Simulation summary

According to rev-vdW-DF2, the reaction RuO(cymene)* → Ru(cymene)* + O* on Ru(10-11) (cymene: p-cymene) (remark: this method missed its lab check; an adsorbate's ring lies on the surface, and has nearly left its metal) has an intrinsic activation energy of the surface step, from the adsorbed reactant of 0.38 eV.
At the RPBE//rev-vdW-DF2 level, the reaction MoHCp(CO)3* → MoHCp(CO)2* + CO* on Mo(110) precovered with 9.1 NH per nm² (1.75 nm² surface supercell) (remark: an adsorbed state may be short-lived; it may split as it lands; the layer has a lower arrangement that the search missed) shows an intrinsic activation energy of the surface step, from the adsorbed reactant of 0.16 eV.
At the optB88-vdW//rev-vdW-DF2 level, the reaction cod* → cyclo[CH2CH2CHCHCH2CHCHCH]* + H* on Rh(100) (cod: 1,5-cyclooctadiene) (remark: the same calculation in rev-vdW-DF2 missed its lab check) shows an intrinsic activation energy of the surface step, from the adsorbed reactant of 0.21 eV and a saddle-point energy with respect to the gaseous reactant of -2.07 eV.
According to rev-vdW-DF2, the reaction Al(C2H5)2(EtCp)* → Al(C2H5)(EtCp)* + C2H5* on Al/Ru-terminated RuAl(110) (remark: this method missed its lab check; an adsorbate's ring lies on the surface, and has nearly left its metal) has an intrinsic activation energy of the surface step, from the adsorbed reactant of 0.10 eV.
At the r2SCAN+rVV10//rev-vdW-DF2 level, the elementary step H2* → 2 H* on the Si-terminated (111) surface of NiSi2 bearing 15.6 preadsorbed Si per nm² (1.15 nm² surface supercell) (remark: the same calculation in rev-vdW-DF2 missed its lab check on clean surfaces' barriers) shows an intrinsic activation energy of the surface step, from the adsorbed reactant of 0.98 eV, a reverse activation barrier from the separately adsorbed products of 1.31 eV, a saddle-point energy with respect to the gaseous reactant of 0.94 eV and a transition-state destabilization relative to the clean surface, both energies referenced to the gas (positive = less stable) of 0.20 eV.
According to r2SCAN+rVV10//rev-vdW-DF2, the elementary step IrCl(CO)3* → Ir(CO)3* + Cl* on IrAl(110) (Al/Ir termination, CH3 precoverage 5.9 nm⁻²) (1.02 nm² surface supercell) (remark: the same calculation in rev-vdW-DF2 missed its lab check on clean surfaces' barriers; the saddle has no imaginary mode on a rigid slab) has an intrinsic activation energy of the surface step, from the adsorbed reactant of 0.52 eV and a saddle-point energy with respect to the gaseous reactant of -2.70 eV.
At the r2SCAN+rVV10//rev-vdW-DF2 level, the Ir(hfac)(CO)2* → Ir(CF3C(O)CC(CF3)O)(CO)2* + H* step on an iridium(111) surface precovered with 4.3 C2H5 per nm² (1.61 nm² cell, hfac: hexafluoroacetylacetonate) (remark: the same calculation in rev-vdW-DF2 missed its lab check on clean surfaces' barriers; the barrier may be too high, as the path starts above the reactants' lowest state) shows an intrinsic activation energy of the surface step, from the adsorbed reactant of 1.43 eV and a transition-state destabilization relative to the clean surface, both energies referenced to the gas (positive = less stable) of 1.54 eV.
According to r2SCAN+rVV10//rev-vdW-DF2, Si3H8* dissociation to SiH3SiH2SiH2* + H* on the (112) face of Si-terminated tetragonal WSi2 carrying 9.6 CO per nm² (1.24 nm² surface supercell) (remark: the same calculation in rev-vdW-DF2 missed its lab check on clean surfaces' barriers; the surface itself rearranges; the layer rearranges into a lower form than its reference; the layer has a lower arrangement that the search missed; counts from the reactant's rearranged layer; the top may be too high, as its layer is in a higher form than the reactant's; the search may have missed a lower arrangement of the layer; may include a further rebuilding of the surface; the layer is metastable; only an estimate, as no saddle converged; the top lies below the separated reactants or products) has an intrinsic activation energy of the surface step, from the adsorbed reactant of 1.22 eV.
According to r2SCAN+rVV10//rev-vdW-DF2, SiFI3* → SiI3* + F* on Co/Si-terminated CoSi2(110) (remark: the same calculation in rev-vdW-DF2 missed its lab check; the path may rise further; only an estimate, as no saddle converged; further bonds break past the saddle) has an intrinsic activation energy of the surface step, from the adsorbed reactant of 0.01 eV and a saddle-point energy with respect to the gaseous reactant of -1.14 eV.
At the r2SCAN+rVV10//rev-vdW-DF2 level, the reaction Ni(CH2CHCH2)(Cp)* → Ni(cyclo[CCHCHCHCH])(CH2CHCH2)* + H* on Ni/Si-terminated NiSi(111) precovered with 2.6 H per nm² (1.16 nm² surface supercell) (remark: the same calculation in rev-vdW-DF2 missed its lab check on clean surfaces' barriers; the layer rearranges into a higher form than its reference, and a lower one may exist) shows an intrinsic activation energy of the surface step, from the adsorbed reactant of 0.96 eV and a transition-state destabilization relative to the clean surface, both energies referenced to the gas (positive = less stable) of 0.59 eV.
According to RPBE//rev-vdW-DF2, the reaction chd* → cyclo[CH2CHCHCHCHCH]* + H* on Mo/Si-terminated tetragonal MoSi2(110) (chd: 1,3-cyclohexadiene) (remark: the barrier may be too low, as DFT didn't follow the whole path) has an intrinsic activation energy of the surface step, from the adsorbed reactant of 0.94 eV and a saddle-point energy with respect to the gaseous reactant of 0.57 eV.
According to r2SCAN+rVV10//rev-vdW-DF2, the reaction Ni(CH3C(CH2)CH3)Cl* → NiCl* + CH3C(CH2)CH3* on Al-terminated NiAl(100) (remark: the same calculation in rev-vdW-DF2 missed its lab check; a bond is so stretched that an adsorbate may be little more than its pieces; the barrier may be too low, as DFT didn't follow the whole path) has an intrinsic activation energy of the surface step, from the adsorbed reactant of 0.64 eV.
According to optB88-vdW//rev-vdW-DF2, the elementary step CCCC(CF)O* → CCCC(C)O* + F* on the Al/Cu-terminated η2-CuAl(001) surface, with cell axes ordered b < c < a (remark: the same calculation in rev-vdW-DF2 missed its lab check; the surface itself rearranges) has an intrinsic activation energy of the surface step, from the adsorbed reactant of 0.44 eV.
According to r2SCAN+rVV10//rev-vdW-DF2, the reaction Cu(Me-amd)* → Cu* + Me-amd* on Al-terminated θ-CuAl2(001) precovered with 15.7 Al per nm² (1.46 nm² cell, Me-amd: N,N'-dimethylacetamidinate) (remark: the same calculation in rev-vdW-DF2 missed its lab check on clean surfaces' barriers; the surface itself rearranges; an adsorbed state may be short-lived) has an intrinsic activation energy of the surface step, from the adsorbed reactant of 0.51 eV.
According to optB88-vdW//rev-vdW-DF2, the reaction Al(CH3)* → Al* + CH3* on Al-terminated Al3Ti(110) precovered with 5.7 Al(CH3) per nm² (1.4 nm² surface supercell) (remark: the same calculation in rev-vdW-DF2 missed its lab check on clean surfaces' barriers; the layer has a lower arrangement that the search missed; the barrier may be too high, as the path starts above the reactants' lowest state; the saddle has no imaginary mode on a rigid slab; the search may have missed a lower arrangement of the layer) has an intrinsic activation energy of the surface step, from the adsorbed reactant of 0.66 eV and a transition-state destabilization relative to the clean surface, both energies referenced to the gas (positive = less stable) of -0.23 eV.
According to optB88-vdW//rev-vdW-DF2, the reaction CH3OH* → CH2OH* + H* on Al-terminated D023-ZrAl3(110) (remark: the same calculation in rev-vdW-DF2 missed its lab check) has an intrinsic activation energy of the surface step, from the adsorbed reactant of 1.65 eV and a saddle-point energy with respect to the gaseous reactant of 0.85 eV.
At the r2SCAN+rVV10//rev-vdW-DF2 level, the reaction Al(N(CH3)2)2* → Al(N(CH3)2)* + N(CH3)2* on Al/Rh-terminated RhAl(110) precovered with 11.9 Al per nm² (1.01 nm² surface supercell) (remark: the same calculation in rev-vdW-DF2 missed its lab check on clean surfaces' barriers) shows an intrinsic activation energy of the surface step, from the adsorbed reactant of 0.85 eV, a reverse activation barrier from the separately adsorbed products of 1.26 eV and a transition-state destabilization relative to the clean surface, both energies referenced to the gas (positive = less stable) of 0.54 eV.
At the r2SCAN+rVV10//rev-vdW-DF2 level, the dissociation SiH4* → SiH3* + H* on the mixed Ru/Si-terminated RuSi(110) surface (CsCl structure) precovered with 6.2 CO per nm² (0.97 nm² surface supercell) (remark: the same calculation in rev-vdW-DF2 missed its lab check on clean surfaces' barriers; it may split as it lands) shows an intrinsic activation energy of the surface step, from the adsorbed reactant of 0.71 eV.
At the r2SCAN+rVV10//rev-vdW-DF2 level, CHNH* → HCN* + H* on the Al-terminated Ni2Al3(10-11) surface (remark: the same calculation in rev-vdW-DF2 missed its lab check) shows an intrinsic activation energy of the surface step, from the adsorbed reactant of 2.00 eV.
At the rev-vdW-DF2 level, H elimination from adsorbed H2O to adsorbed OH on Si-terminated IrSi(011) (lattice axes b < a < c) carrying 15.3 preadsorbed Si/nm² (1.57 nm² surface supercell) (remark: this method missed its lab check on clean surfaces' barriers; the surface itself rearranges; the layer is metastable) shows an intrinsic activation energy of the surface step, from the adsorbed reactant of 0.17 eV and a reverse activation barrier from the separately adsorbed products of 1.97 eV.
At the RPBE//rev-vdW-DF2 level, NH3* → NH2* + H* on the Si-terminated Mo5Si3(110) surface shows an intrinsic activation energy of the surface step, from the adsorbed reactant of 0.99 eV and a saddle-point energy with respect to the gaseous reactant of 0.55 eV.
According to rev-vdW-DF2, the reaction Hf(CH3)2Cp2* → Hf(CH2)(CH3)Cp2* + H* on Hf/N-terminated HfN(100) (remark: this method missed its lab check; an adsorbed state has a lower form, perhaps behind a barrier; the barrier may be too low, as DFT didn't follow the whole path) has an intrinsic activation energy of the surface step, from the adsorbed reactant of 1.08 eV.